Within r2SCAN+U, Sc₂EuSe₄ in Pnma, orthorhombic is found to have a mean spins with what they induce (Eu) of 6.98 μB.

WFeLa₃O₆S₃ in P6₃/m, hexagonal was studied in DFT-r2SCAN, where its mean spins with what they induce (Fe) equals 4.7 μB.